compound  space group  system  functional  remark  defect formation energy [eV]
Nb5Au2  I4/mmm  neutral Nb-on-Au antisite, 35-atom cell, Au-rich  optB88-vdW  doubtful: it includes the strain energy of another functional's geometry  0.85